Calculated properties

Li2BeTiO4 (Pc) by r2SCAN => Q<sub>ox</sub> (first step, Li extraction) 398 mAh/g, Q<sub>red</sub> (first step, Li uptake) 80 mAh/g
Li4AlNbO6 (C2) by r2SCAN => Q<sub>ox</sub> (first step, Li extraction) 88 mAh/g, Q<sub>red</sub> (first step, Li uptake) 66 mAh/g
LiV<sub>2</sub>O<sub>5</sub> (Pmn2<sub>1</sub>, #31) by r2SCAN+U => Q<sub>ox</sub> (first step, Li extraction) 142 mAh/g, Q<sub>red</sub> (first step, Li uptake) 142 mAh/g